double perovskite La2CoFeO6 (P2_1/c) / r²SCAN / formation energy from the elements: -2.68 eV/atom
Mg3PN (Pm-3m) / r²SCAN+rVV10 / formation energy from the elements: -0.91 eV/atom